DFT results

| Crystal | Symmetry | System | Theory | Remark | Result |
|---|---|---|---|---|---|
| Co2NiPt3Si6 | Pm | - | PBEsol | - | density of states within about 0.4 eV of the Fermi level 0.288 states/eV per atom; energy of mixing from CoNi2Si3 and CoPt2Si3 in the P21/m structure 10.39 meV/atom |
| Ta3Cr | P4/mmm | (110) surface, film thickness 4.5 Å | PBEsol | - | work function 4.6 eV |
| Nb5Fe | Cmmm | - | MACE-MPA-0 (machine-learned potential) | - | shear modulus (Hill average) 41.61 GPa; Young's modulus (Hill average) 116.5 GPa; Poisson's ratio (Hill average) 0.399; longitudinal speed of sound in a polycrystal 5.420 km/s; transverse speed of sound in a polycrystal 2.220 km/s; elastic Debye temperature 290.6 K |
| TaAg3Pt | Cm | - | PBEsol | doubtful: the cell and its end members may not have kept one structure | energy of mixing from TaAg4 and TaPt4 in the I4/m structure -125.4 meV/atom |
| ScZr5Ru4 | P4/mmm | (110) surface, 9.2 Å film | HSE06 | - | work function 4.0 eV |
| W3Mo4 | C2/m | - | MACE-MPA-0 (machine-learned potential) | - | lowest optical phonon at the zone centre (negative if imaginary) 100.4 cm⁻¹ |
| Mg14ZnSi | P-6m2 | neutral Mg vacancy (next to 10 Mg and 2 Si), 32-atom cell, from the pure elements | r²SCAN | - | formation energy 0.7 eV |
| CsTiSeS2 | P-1 | (100) surface, film thickness 5.4 Å | PBEsol | - | ionization potential 4.9 eV |